Calculated properties

| Compound | Symmetry | Case | Theory | Result |
|---|---|---|---|---|
| AlB<sub>2</sub>As<sub>2</sub>Sb | Imm2, no. 44 | - | LDA | formation energy 0.13 eV/atom |
| MgCdZnS3 | R3m | -1% uniaxial strain along [11-20] | PBEsol | minimum optical phonon frequency ω<sub>min</sub> at the Γ point (imaginary modes negative) 43.02 cm-1; average ε<sub>∞</sub> 5.423; directionally averaged long-wavelength refractive index 2.329 |